First-principles data

With PBEsol, we obtain for orthorhombic SnHfSi₂O₈ in Cmm2, no. 35 (on the lattice of SnGeSi2O8) a calculated band gap of 3.19 eV.

With PBEsol, we obtain for SrMgO2 in P3121 a calculated band gap of 3.22 eV.

With DD-r²SCANH, we obtain for tetragonal Ga₃B₄P₇ in I4̄m2, no. 119 (at 3 GPa) a calculated band gap of 1.07 eV.

With rSCAN, we obtain for Sr2CaO3 in P-3m1 (+1% biaxial strain in the (0001) plane) a calculated band gap of 3.77 eV.

With PBEsol, we obtain for MgTiZn in P4/nmm a calculated band gap of 0.00 eV.

Calculations on cubic VCo intermetallic in Pm3̄m, no. 221 with HSE06 yield a calculated band gap of 0.00 eV.

Calculations on orthorhombic CuGaSn intermetallic in Fmmm, no. 69 with HSE06 yield a calculated band gap of 0.00 eV.

Calculations on trigonal MoVSe₂Te₂ in P3m1, no. 156 with HSE03 yield a calculated band gap of 0.00 eV.

With PBEsol, we obtain for monoclinic Pt₃GeSi₂ in Cm, no. 8 (on the lattice of Pt3PdSi2) a calculated band gap of 0.00 eV.

Calculations on orthorhombic lead carbide (Pb₇C₃) in Imm2, no. 44 with PBEsol yield a calculated band gap of 0.00 eV.

Calculations on tetragonal Y₃Ru₂Ag intermetallic in P4/mmm, no. 123 with PBEsol+DMFT yield a calculated band gap of 0.00 eV.

Calculations on scheelite lutetium orthoniobate with r2SCAN yield a calculated band gap of 4.20 eV.